DFT results

We ran band alignment in DD-RSH-CAM (as a correction to r2SCAN) on the (110) surface of AgCd2AlS4 (space group Pmn21) (against: CdS) and found that its DD-RSH-CAM E<sub>c</sub> − E<sub>c</sub>(CdS) is 0.41 eV, its valence band barrier ΔE<sub>v</sub> for holes from CdS calculated with DD-RSH-CAM is 0.10 eV and its minimum carrier injection barrier from CdS (DD-RSH-CAM) is 0.10 eV.